DFT results

r2SCAN+rVV10 run on monoclinic Al2Ba2LaP4 in #12 (remark: metallic, and in good metals electrons carry most of the heat) finished: bulk modulus divided by modulus of rigidity = 1.88, longitudinal wave speed c_L = 4.61 km/s, v_t = 2.57 km/s, average speed of sound = 2.86 km/s, Debye temperature T_D = 290 K, minimum lattice thermal conductivity = 0.63 W/m-K
r²SCAN run on hexagonal BaGeO6Te in #188 finished: bulk modulus divided by modulus of rigidity = 2.22, longitudinal wave speed c_L = 5.57 km/s, v_t = 2.95 km/s, average speed of sound = 3.30 km/s, Debye temperature T_D = 401 K, minimum lattice thermal conductivity = 1.1 W/m-K
r²SCAN run on tetragonal Au3InY4 in #123 (remark: metallic, and in good metals electrons carry most of the heat) finished: bulk modulus divided by modulus of rigidity = 2.61, longitudinal wave speed c_L = 3.72 km/s, v_t = 1.87 km/s, average speed of sound = 2.10 km/s, Debye temperature T_D = 217 K, minimum lattice thermal conductivity = 0.50 W/m-K
r²SCAN run on tetragonal Au4Ba5Pd in #123 (remark: metallic, and in good metals electrons carry most of the heat) finished: bulk modulus divided by modulus of rigidity = 2.59, longitudinal wave speed c_L = 2.57 km/s, v_t = 1.30 km/s, average speed of sound = 1.46 km/s, Debye temperature T_D = 138 K, minimum lattice thermal conductivity = 0.29 W/m-K
r²SCAN run on hexagonal AuBaZn in #194 (remark: metallic, and in good metals electrons carry most of the heat) finished: bulk modulus divided by modulus of rigidity = 4.30, longitudinal wave speed c_L = 2.68 km/s, v_t = 1.13 km/s, average speed of sound = 1.28 km/s, Debye temperature T_D = 125 K, minimum lattice thermal conductivity = 0.30 W/m-K
r²SCAN run on EuLu2O4 in Pnma finished: bulk modulus divided by modulus of rigidity = 1.78, longitudinal wave speed c_L = 4.92 km/s, v_t = 2.79 km/s, average speed of sound = 3.10 km/s, Debye temperature T_D = 385 K, minimum lattice thermal conductivity = 1.0 W/m-K
r2SCAN+U run on cubic BaCr4Mn3O12 in #204 (remark: metallic, and in good metals electrons carry most of the heat) finished: bulk modulus divided by modulus of rigidity = 2.19, longitudinal wave speed c_L = 7.73 km/s, v_t = 4.12 km/s, average speed of sound = 4.60 km/s, Debye temperature T_D = 631 K, minimum lattice thermal conductivity = 1.9 W/m-K
r2SCAN+rVV10 run on rhombohedral Al3Bi5Br12 in #167 finished: bulk modulus divided by modulus of rigidity = 3.56, longitudinal wave speed c_L = 2.25 km/s, v_t = 1.02 km/s, average speed of sound = 1.15 km/s, Debye temperature T_D = 106 K, minimum lattice thermal conductivity = 0.23 W/m-K
r²SCAN run on monoclinic Ag2AlGa in #15 (remark: metallic, and in good metals electrons carry most of the heat) finished: bulk modulus divided by modulus of rigidity = 2.52, longitudinal wave speed c_L = 4.26 km/s, v_t = 2.17 km/s, average speed of sound = 2.43 km/s, Debye temperature T_D = 283 K, minimum lattice thermal conductivity = 0.73 W/m-K
r²SCAN run on trigonal CNSiTi3 in #164 (remark: metallic, and in good metals electrons carry most of the heat) finished: bulk modulus divided by modulus of rigidity = 1.39, longitudinal wave speed c_L = 9.26 km/s, v_t = 5.61 km/s, average speed of sound = 6.20 km/s, Debye temperature T_D = 814 K, minimum lattice thermal conductivity = 2.2 W/m-K
r²SCAN run on cubic FSi64 in #215 (remark: metallic, and in good metals electrons carry most of the heat) finished: bulk modulus divided by modulus of rigidity = 1.63, longitudinal wave speed c_L = 8.70 km/s, v_t = 5.05 km/s, average speed of sound = 5.61 km/s, Debye temperature T_D = 615 K, minimum lattice thermal conductivity = 1.4 W/m-K
r²SCAN run on Sr6Nb2O11 in P1 finished: bulk modulus divided by modulus of rigidity = 2.01, longitudinal wave speed c_L = 5.72 km/s, v_t = 3.12 km/s, average speed of sound = 3.48 km/s, Debye temperature T_D = 417 K, minimum lattice thermal conductivity = 1.1 W/m-K